First-principles data

TiPt2Zn2 (space group C2/m, No. 12)
functional: r²SCAN+SOC
remark: doubtful: it includes the strain energy of another functional's geometry
formation energy: -0.66 eV per atom